Simulation summary

According to HISS, Ta$_{2}$CrCu (P4/mmm, tetragonal) has a B$_{0}$ of 215 GPa. According to MACE-MPA-0 (machine-learned potential), Mg$_{2}$PtSn (Cmc2$_{1}$, orthorhombic) has a B$_{0}$ of 68 GPa. According to DFT-PBEsol, NiAl2 (Fm-3m) (on the lattice of NiSi2) has a B$_{0}$ of 202 GPa. At the DFT-r2SCAN level, Bi2CN2O2 (P63/mmc) shows a B$_{0}$ of 107 GPa. At the DFT-PBEsol level, TiNiCu$_{2}$ (F$\bar{4}$3m, cubic) shows a B$_{0}$ of 175 GPa. According to DFT-PBEsol, MnCoAl (I4mm) has a B$_{0}$ of 157 GPa. At the MACE-MPA-0 (machine-learned potential) level, Bi$_{6}$In$_{2}$N (Fm$\bar{3}$m, cubic) shows a B$_{0}$ of 57 GPa. According to DFT-PBEsol, CuTi$_{2}$Sb$_{3}$ (P$\bar{4}$m2, tetragonal) has a B$_{0}$ of 106 GPa. According to PET-OMAD-S (machine-learned potential), TaNi$_{2}$Al$_{5}$ (I4/mmm, tetragonal) (at 6 GPa) has a B$_{0}$ of 165 GPa. According to MACE-MPA-0 (machine-learned potential), VNb$_{3}$C$_{2}$N$_{2}$ (P3m1, trigonal) has a B$_{0}$ of 310 GPa. According to PET-OMAD-S (machine-learned potential), CdMg3Zn4Se8 (P3m1) has a B$_{0}$ of 54 GPa. According to PET-OMat-S (machine-learned potential), Zr$_{2}$Co$_{3}$NiSi$_{4}$ (C222, orthorhombic) has a B$_{0}$ of 169 GPa. According to PET-OMat-S (machine-learned potential), FeCuSi (P63/mmc) (remark: not the ground state) has a B$_{0}$ of 151 GPa. At the PET-OMat-S (machine-learned potential) level, HfZr$_{2}$Pt$_{4}$Ge$_{2}$Si$_{2}$ (Immm, orthorhombic) shows a B$_{0}$ of 175 GPa. According to DFT-PBEsol, ordered Ba$_{0.5}$Ca$_{0.5}$Y$_{2}$O$_{4}$ (F$\bar{4}$3m, cubic) has a B$_{0}$ of 116 GPa. At the DFT-PBEsol level, La$_{2}$Ga$_{2}$In$_{2}$O (I4/mmm, tetragonal) shows a B$_{0}$ of 49 GPa. At the PET-OMAD-S (machine-learned potential) level, ordered BaMg$_{0.75}$Zn$_{0.25}$ (P4/mmm, tetragonal) shows a B$_{0}$ of 18 GPa. According to r2SCAN+D3(BJ), Ag$_{2}$HfCl$_{6}$ (R$\bar{3}$, rhombohedral) has a B$_{0}$ of 24 GPa. According to MACE-MPA-0 (machine-learned potential), Cs4TiO4 (C2/m) (remark: doubtful: it relaxed to a cell whose proportions differ from the given one's by over 8%) has a B$_{0}$ of 16 GPa. According to DFT-PBEsol, YSc$_{4}$N$_{5}$ (I4/m, tetragonal) has a B$_{0}$ of 200 GPa. At the rev-vdW-DF2 level, Co3Si (Pm-3m) shows a B$_{0}$ of 248 GPa. At the SevenNet-l3i5 (machine-learned potential) level, Y6Rh2Al5GaGe4 (Amm2) shows a B$_{0}$ of 95 GPa. According to PET-OMAD-S (machine-learned potential), Ga2Al4N3As3 (P3m1) has a B$_{0}$ of 97 GPa. According to MACE-MPA-0 (machine-learned potential), Sc10MnRu (P-1) has a B$_{0}$ of 51 GPa. According to rVV10, C$_{16}$H$_{22}$Br$_{6}$F$_{2}$N$_{2}$Pb (P$\bar{1}$, triclinic) has a B$_{0}$ of 13 GPa. According to r2SCAN+D3(BJ), Ag2TiCl6 (R-3) has a B$_{0}$ of 27 GPa. According to vdW-DF-cx, PoAsBr (P3m1) has a B$_{0}$ of 45 GPa. According to DFT-r2SCAN, Mo$_{4}$Al (I4/m, tetragonal) has a B$_{0}$ of 233 GPa. At the MACE-MPA-0 (machine-learned potential) level, Y$_{5}$Nb$_{2}$O$_{12}$ (C2/m, monoclinic) shows a B$_{0}$ of 149 GPa. According to PET-OMat-S (machine-learned potential), ordered Rb$_{0.5}$K$_{0.5}$GeH$_{3}$ (Pm, monoclinic) has a B$_{0}$ of 10 GPa. According to DFT-PBEsol, Bi$_{2}$SbS$_{4}$ (Imma, orthorhombic) has a B$_{0}$ of 52 GPa. At the DFT-HSE06 level, TaSnSe2 (P63/mmc) shows a B$_{0}$ of 68 GPa.